First-principles data

With DFT (r2SCAN), we obtain for the Ti-C pair (Ti on Co's site and interstitial C) in Co (space group Fm-3m) (108-site supercell, 3.05 Å apart, sharing 3 host neighbours, C beside 6 Co) a nearest C–Co separation of 1.86 Å.